NaF$_{2}$ [C2/m]
functional: GGA-PBEsol
average of the 5 shortest interatomic distances from the Na site: 2.340 Å